Calculated properties

crystal; symmetry; case; observed; functional; remark; result
SnSi11; P-4m2; +2% biaxial strain in the (001) plane; -; DFT (r2SCAN); -; "energy difference ΔE with respect to the unstrained lattice 8.655 meV atom⁻¹; mean biaxial stress (tension positive) 3.202 GPa"
CuAl₃ intermetallic; R3̄m; +1.5% (112̄0) biaxial strain; -; DFT (PBE); -; "density of states N(E) averaged over approximately EF ± 0.2 eV 0.358 states/eV per atom; ⟨vF⟩ 10.24 10⁵ m/s; energy difference ΔE with respect to the unstrained lattice 2.563 meV atom⁻¹"
Ba2SrNb3O9; P-3m1; -; -; DFT (PBE); -; "ρ_calc 6.274 g/cm^3; average nearest-neighbor distance 2.220 angstrom; cell length a 5.810 angstrom; c 7.107 angstrom; mean distance d_avg of the 6 nearest atoms from the Nb site 2.053 angstrom"
indium oxide (In₂O₃); C2/m; -; In2O3 (Ia-3): band gap = 2.6 eV; HSE06@PBE; -; calculated smallest direct gap 2.494 eV
indium gallium aluminum sulfide (In₃Ga₄AlS₈); P3m1; -; -; PBE+D3(BJ); -; "ρ_calc 4.075 g/cm^3; average nearest-neighbor distance 2.413 angstrom; cell length a 3.684 angstrom; c 31.43 angstrom; mean distance d_avg of the 3 nearest atoms from the S site 2.413 angstrom"
Mn₂ReCSn; P4/mmm; +1% biaxial (001) strain at constant perpendicular cell length; -; DFT (PBE); -; calculated band gap 0.00 eV
hafnium tin sulfide (HfSnS₄); P3̄m1; +1.6% biaxial (0001) strain at constant perpendicular cell length; -; PBE+D3(BJ); -; "energy difference ΔE with respect to the unstrained lattice 5.517 meV atom⁻¹; mean biaxial stress (tension positive) 2.513 GPa"
BiSb₃Se₃Te₃; -; 2D slab; -; DFT (r2SCAN); doubtful; IP 5.66 eV
barium titanium nickel antimonide (BaTiNi₂Sb₂); R3m; -1% strain applied along the [0001] axis; -; DFT (PBEsol); -; mean atomic volume 21.9 Å^3/atom
Ca3AsSb; Pmm2; +2% biaxial strain in the (001) plane, other dimensions held; -; DFT (PBE); doubtful; orientationally averaged effective hole mass (harmonic average) 0.729 mₑ
scandium selenide (ScSe); F4̄3m; -; -; DFT (LDA); doubtful: it includes the strain energy of another functional's geometry; ΔHf -1.28 eV per atom
Ti₂V₄TaNbSi₈; Amm2; -; -; DFT (PBEsol); -; d_max from Ta to its first coordination shell 2.997 angstrom
lead cadmium fluoride (PbCdF₄); P4/mmm; uniaxial [110] strain of +3%, laterally clamped; -; DFT (PBE); -; "average nearest-neighbor distance 2.470 angstrom; minimum first-shell distance around Cd 2.450 angstrom; d_max from Cd to its first coordination shell 2.450 angstrom"
SiGe; Pmna; -; -; DFT (PBE); -; "cell length a 3.971 angstrom; lattice parameter b 7.949 angstrom; c 5.598 angstrom; ρ_calc 3.786 g/cm^3; average nearest-neighbor distance 2.404 angstrom; minimum first-shell distance around Ge 2.432 angstrom"
Fe₇Co₃Pd₃Ni intermetallic; P4mm; +3.6% biaxial (001) strain at constant perpendicular cell length; -; DFT (PBE); doubtful; energy difference ΔE with respect to the unstrained lattice 32.31 meV atom⁻¹
Bi₂PS₃; P3̄m1; 1 GPa; -; DFT (LDA); doubtful; N(EF) 0.498 states/eV per atom